LAK ΔSCF on r2SCAN geometries gives an O atom (of a hydroxyl; neighbours In at 2.10 Å (which has 6 O), In at 2.13 Å (5 O); H at 0.977 Å; 0.98 Å from the defect) at an O vacancy holding two H (charge +2; as one H on metal and a hydroxyl; the missing O was bonded to 3 Zn; nearest metals Zn at 1.8 Å, Zn at 2.2 Å, Zn at 2.5 Å, Zn at 3.2 Å and In at 3.7 Å) in non-crystalline InGaZnO4 formed by cooling at 270 kelvin per picosecond (remark: a learned potential made the glass; without the cell's charged background, about 0.2 eV higher per unit of positive charge) an O 1s BE shift vs. mean O BE of the defect-free film of 1.62 eV.
r2SCAN+rVV10 gives perovskite SrZrO3 ((001) film at +3% biaxial strain, space group Pnma) (remark: not checked against measurements) a strain energy relative to the unstrained cell of 117.7 meV per formula unit and a ⟨σ∥⟩ (tension positive) of 9.0 GPa.